First-principles data

Cu$_{2}$Ge$_{3}$S$_{2}$Se$_{3}$ (R3m), P = 0.5 GPa by r2SCAN → mean atomic volume 19 Å^3/atom